Simulation summary

| Compound | Case | Theory | Remark | Energy to replace one titanium atom with scandium using the elemental solids as reservoirs [eV] | E_seg (vs. equivalent site 5.1 Å deep, negative when this site is preferred) [eV] |
|---|---|---|---|---|---|
| Sc in place of one Ti atom 0.4 Å below the Si/Ti-terminated TiSi(210) surface | axes b < c < a | BEEF-vdW on rescaled rev-vdW-DF2 geometries | the same calculation in rev-vdW-DF2 missed its lab check on pure metals | -0.25 | -0.49 |